First-principles data

Q: What does GGA-PBE give for Sn3GeSi2N8 in Pm (-1% biaxial strain in the (100) plane)?
A: The longest distance from N to its first shell of neighbours is 2.084 Å and the strain normal to the (100) plane is 0.704 %.